Computed values

Task: estimate the GGA-PBEsol result for ScHSe (space group P-6m2).
Answer: density 5.17 g/cm³ and energy above competing phases -112 meV/atom

Task: estimate the r²SCAN result for Ca2MnAsN (space group P4/mmm).
Answer: volume 18.7 Å³/atom